DFT results

1. bilayer of MoSSe (S-Mo-Se from the bottom) sliding from AbA BcB to AbA CaC stacking, stacking sequence read from the bottom up, capital letters denote anions: LDA (remark: not checked against measurements) peak interlayer shear stress (out of AbA BcB stacking) 771 MPa